First-principles data

r²SCAN+rVV10 run on CuGaSe2(110) on top of Si(110) (remark: this method missed its lab check) finished: conduction offset (film less substrate) = -0.24 eV
r²SCAN+rVV10 with dielectric-dependent hybrid r²SCAN band edges run on F-43m InAs(110) on F-43m AlSb(110) (remark: this method missed its lab check) finished: conduction offset (film less substrate) = -1.53 eV [observed: the interface of AlSb with InAs: conduction band offset 1.35 eV (AlSb's edge is the higher, 300 K)]
r²SCAN+rVV10 with dielectric-dependent hybrid r²SCAN band edges run on GaP(110) on top of AlAs(110) (remark: this method missed its lab check) finished: conduction offset (film less substrate) = 0.15 eV
r²SCAN+rVV10 with dielectric-dependent hybrid r²SCAN band edges run on InAs(100) on top of ZnTe(100), fit 2 (remark: this method missed its lab check) finished: conduction offset (film less substrate) = -2.04 eV
r²SCAN+rVV10 with dielectric-dependent hybrid r²SCAN band edges run on CuGaTe2(110) on top of InP(110) (remark: this method missed its lab check) finished: conduction offset (film less substrate) = 0.39 eV
r²SCAN+rVV10 with HSE06 band edges run on BeTe(110) on top of CuInSe2(110) (remark: this method missed its lab check) finished: conduction offset (film less substrate) = 1.64 eV
r²SCAN+rVV10 with dielectric-dependent hybrid r²SCAN band edges run on CuAlTe2(110) on top of CuInSe2(110) (remark: this method missed its lab check) finished: conduction offset (film less substrate) = 1.73 eV
r²SCAN+rVV10 with dielectric-dependent hybrid r²SCAN band edges run on F-43m InP(100) on F-43m CdSe(100), fit 4 (remark: this method missed its lab check) finished: conduction offset (film less substrate) = 0.03 eV
r²SCAN+rVV10 with dielectric-dependent hybrid r²SCAN band edges run on Si(110) on top of GaAs(110) (remark: this method missed its lab check) finished: conduction offset (film less substrate) = -0.45 eV [observed: the interface of Si with GaAs: conduction band offset 0.19 eV (GaAs's edge is the higher, (110) face, amorphous Si on GaAs(110), photoemission)]
r²SCAN+rVV10 with dielectric-dependent hybrid r²SCAN band edges run on AlAs(110) on top of CuGaSe2(110) (remark: this method missed its lab check) finished: conduction offset (film less substrate) = 0.61 eV
r²SCAN+rVV10 run on I-42d CuInSe2(110) on F-43m CdS(110) (remark: this method missed its lab check) finished: conduction offset (film less substrate) = -0.13 eV [observed: the interface of CdS with CuInSe2: conduction band offset 0 eV (in size, film, Cu-poor polycrystalline CuInSe2, chemical-bath CdS, S/Se intermixed interface, inverse photoemission and photoemission)]
r²SCAN+rVV10 with dielectric-dependent hybrid r²SCAN band edges run on ZnSe(110) on top of AlP(110) (remark: this method missed its lab check) finished: conduction offset (film less substrate) = 0.10 eV